First-principles data

Calculations on a neutral Mg vacancy in MgCdTe2 (space group P-4m2) with r2SCAN+rVV10 yield a change of the net moment by a vacancy of 0.00 μB.
With r2SCAN+rVV10, we obtain for a neutral Cd vacancy in Cd6SiTe8 (space group F-43m) a change of the net moment by a vacancy of 0.00 μB.
With r2SCAN meta-GGA, we obtain for a neutral Ti-site vacancy (V_Ti) in Ti₂Ca₃O₇ (space group Cmc2₁) a change of the net moment by a vacancy of 0.00 μB.
With r2SCAN meta-GGA, we obtain for a neutral O-site vacancy (V_O) in GaNi₂SbO₆ (space group R3) a change of the net moment by a vacancy of 0.00 μB.
Calculations on a neutral O-site vacancy (V_O) in orthorhombic MnSmO₃ with r2SCAN meta-GGA (remark: 4f moments left out) yield a change of the net moment by a vacancy of 0.00 μB.
Calculations on a neutral Ag-site vacancy (V_Ag) in GaInCuAgTe₄ (space group I4̄) with r2SCAN+rVV10 yield a change of the net moment by a vacancy of 0.00 μB.
With r2SCAN meta-GGA, we obtain for a neutral O-site vacancy (V_O) in Ti₂AlO₅ (space group Cmcm) a change of the net moment by a vacancy of 0.00 μB.
With r2SCAN+U, we obtain for a neutral O vacancy in FeTi2O5 (space group Cmcm) a change of the net moment by a vacancy of 0.00 μB.
Calculations on a neutral Cu vacancy in CuAlTeS (space group Cc) with r2SCAN meta-GGA yield a change of the net moment by a vacancy of 0.00 μB.
With r2SCAN meta-GGA, we obtain for a neutral Ba vacancy in Ba5Ag6 (space group Cmmm) a change of the net moment by a vacancy of 0.00 μB.
Calculations on a neutral S-site vacancy (V_S) in K₃SiS₃ (space group C2/m) with r2SCAN meta-GGA yield a change of the net moment by a vacancy of 0.00 μB.
With r2SCAN meta-GGA, we obtain for a neutral Pb-site vacancy (V_Pb) in SnTi₂PbO₆ (space group Amm2) a change of the net moment by a vacancy of 0.00 μB.
With r2SCAN+U, we obtain for a neutral O-site vacancy (V_O) in Ti₂ZrPb₃O₉ (space group Pmm2) a change of the net moment by a vacancy of 0.00 μB.
With HSE06 hybrid DFT, we obtain for a neutral O vacancy in Li4GeO4 (space group Cmcm) a change of the net moment by a vacancy of 0.00 μB.
With r2SCAN meta-GGA, we obtain for a neutral O-site vacancy (V_O) in Ti₂BaNa₄Si₁₀B₂O₃₀ (space group P1̄) a change of the net moment by a vacancy of 0.00 μB.
With r2SCAN meta-GGA, we obtain for a neutral Ga-site vacancy (V_Ga) in chalcopyrite GaCuTe₂ a change of the net moment by a vacancy of 0.00 μB.